First-principles data

[r²SCAN+rVV10] trivalent silicon defect bonded to three oxygen atoms near the SiO₂/Si(001) interface in model 4, 3.8 Å into the amorphous SiO2 from interface 1, total charge 0, reaction: Si• + H2 → Si-H + H (remark: one path at one site in one model; the same calculation in HSE06 missed its lab check): forward energy barrier = 0.41 eV, reverse activation energy = 0.12 eV, ΔE = E_final − E_initial = 0.28 eV
[RPBE] C dangling bond back-bonded to three Si atoms near the interface of SiO₂ on the polar (0001) and (000-1) faces of 4H-SiC, 0.8 Å into the 4H-SiC from interface 2, the C face, (000-1), of 4H-SiC against SiO2, total charge 0, reaction: C-H → bare C + H on a nearby anion (remark: one path at one site in one model; the same calculation in HSE06 missed its lab check): forward energy barrier = 2.55 eV, reverse activation energy = 0.06 eV, ΔE = E_final − E_initial = 2.49 eV